Computed values

| Compound | Space group | System | Theory | Remark | Result |
|---|---|---|---|---|---|
| O-site F in amorphous In-Zn mixed oxide ([In]:[Zn] = 1:5) | - | at an O site originally bonded to Zn at 1.96 Å, Zn at 1.98 Å, Zn at 2.00 Å, In at 2.23 Å | DD-PBE0 | a learned potential made the glass; not checked against measurements; one site in one model | (+/−) transition level below the conduction band -0.80 eV |
| amorphous In-Ga-Zn-O (In:Ga:Zn = 4:2:3) | - | O atom (bonded to 2 In and 1 Zn; 3.06 Å from the defect) at an O vacancy holding two H (charge +2; as one H on metal and a hydroxyl; the missing O was bonded to 4 In; nearest metals In at 2.1 Å, In at 2.3 Å, In at 2.6 Å, In at 2.6 Å and In at 3.3 Å) | r²SCAN | not checked against measurements; a learned potential made the glass; without the cell's charged background, about 0.2 eV higher per unit of positive charge; with the core hole its sign may differ | O 1s binding energy shift without final-state effects, relative to the O average in the defect-free film -0.23 eV; initial-state oxygen 1s core-electron binding energy minus that of the same atom without the defect 0.03 eV |
| ordered Hf0.5Zr0.5O2 | Pc | N interstitial (N_i), polar orthorhombic phase, Hf and Zr in alternate (001) planes, charge +3, C1 symmetry, local vibrational mode: the 2nd highest of 2 | RPBE at r2SCAN's lattice | its lab check passed, but had no case like this; may lie within the host's longitudinal optical band | harmonic frequency 766 cm^-1 |
| near-interfacial oxygen vacancy in the Si4O5N2/Si(001) system | - | 4.7 Å into the amorphous Si4O5N2 from interface 1, total charge +1, reaction: among the atoms of Si-H-Si, a step that breaks Si-H and forms N-H | r2SCAN + harmonic transition-state theory | one path at one site in one model; a more direct path may be much lower; only H's modes are counted; no tunnelling; not checked against measurements | forward-rate isotope ratio, H over D, at T = 125 °C 2.2; forward-rate isotope ratio, H over D, at T = 400 °C 1.8 |
| amorphous InGaZnO4 | - | In atom (with a share of the trapped electrons; neighbours O at 2.15, 2.21, 2.30 and 2.33 Å; nearest metal Zn at 2.58 Å; 1.74 Å from the defect) at an O vacancy (charge 0; the missing O was bonded to 2 In and 2 Zn; nearest metals In at 1.7 Å, Zn at 1.8 Å, In at 2.4 Å, Ga at 3.0 Å and Zn at 3.5 Å) | HSE06 ΔSCF on r2SCAN geometries | not checked against measurements; a learned potential made the glass; includes a lasting rearrangement of the glass | In 3d binding energy relative to the average for indium in the defect-free film -0.80 eV |
| the reaction Al(CH3CH(CH2)CH3)2(N(CH3)2)* → Al(CH3CH(CH2)CH3)2* + N(CH3)2* on Al/Sc-terminated Al3Sc(111) | - | - | rev-vdW-DF2 | - | length of the breaking Al-N bond in the transition state 2.90 Å; abs(ν_imag) at the TS, rigid slab 102 cm^-1; ZPE correction to the forward barrier -0.04 eV |
| α-Al2O3 | - | Si–vacancy complex (Si_Al–V_O), charge -1, atom: Si with 2 O at 1.84 to 1.87 Å and 1 Al at 2.34 Å, part of the defect | r2SCAN ΔSCF | such values missed their lab check; the frozen core may make Si's shifts 10 to 20% too large | Si 2p core-level shift with respect to Si_Al in the +1 charge state -4.62 eV; Si 2p BE shift due to initial-state effects, relative to the Si-on-Al defect at q = +1 -4.07 eV; final-state contribution to the Si 2p core-level shift relative to Si on the Al site in charge state +1 -0.55 eV |
| Si substituting for Mo at the tetragonal MoSi2(110)/N-terminated TiN(111) coincidence interface | - | one antisite atom per 0.71 nm², matched at 4:9 surface cells, rotated by 0.1°, TiN strained by 0.9% and 0.6% | RPBE | the same calculation in r2SCAN missed its lab check; an idealized interface, with no sites tried inside the TiN; the fracture surfaces are metastable | Rice–Wang change in the work of separation per antisite atom on the MoSi2 fracture surface (negative if embrittling) -1.88 eV |
| amorphous HfO2 with 6.7 OH per 100 Å² of surface | - | reaction O-H* + MoCl5 → O-MoCl4* + HCl at a full inhibitor layer of butanethiol (bound by BuSH + OH* → C4H9S* + H2O; 3.3 per nm²), 1.19 nm² cell, gas at 10 Pa | transition-state theory on r2SCAN+rVV10 | not checked against measurements; from a constrained structure, not a true saddle; one patch of a glass that a learned potential made; the products lie above the transition state; with estimated vibrations | log₁₀ of the net reaction rate per surface site (s⁻¹) at 250 °C, side reactions ignored -3.1; log₁₀ of the net reaction rate per surface site (s⁻¹) at 400 °C, side reactions ignored -2.5; log₁₀ of the net reaction rate per surface site (s⁻¹) at 550 °C, side reactions ignored -2.4 |
| otherwise H-terminated Si(110) | - | band of the torsion of SiH bonded to Si (mixed with the bend of H bonded to two Si; one mode per cell) at the reacting site after the step SiH3* → SiH* + H2(g) (at two bonded surface atoms (Si-SiH3 and Si-H)), 1.3 nm² cell | r2SCAN+rVV10 | the product may have lower forms | harmonic vibrational frequency 518 cm^-1; harmonic frequency of the deuterated isotopologue (D replacing H) 382 cm^-1 |
| NiAl | Pm-3m | B trapped at a vacancy of Al, B next to 8 Ni and 6 Al, including the vacancy's formation, B taken from B2H6 with release of H2, removed Al referred to the pure element | r²SCAN | not checked against measurements | solution energy without ZPE correction 2.47 eV; heat of solution with zero-point correction 2.07 eV |
| rutile TiO2 supercell (8 formula units) with 1 Al substituting for Ti and 1 F for O | - | lowest arrangement found, (110) film at 0% biaxial strain, space group Cm, the ideal rutile cell's axes a ≤ b, single domain at 0 K and fixed strain | GGA-PBEsol | the same calculation in r2SCAN+rVV10 missed its lab check; the field probably drives it into or near another form; the cell is polar, so this may be a frozen ferroelectric's response; undoped rutile TiO2 comes out much too soft | out-of-plane differential permittivity averaged over fields from −1 to +1 MV/cm 148; polarisation response to a 1 MV/cm field normal to the film, in the less polarisable sense 6.47 μC/cm²; capacitive energy density at 1 MV/cm (E ⊥ film plane, stiffer bias direction) 3.06 J/cm³ |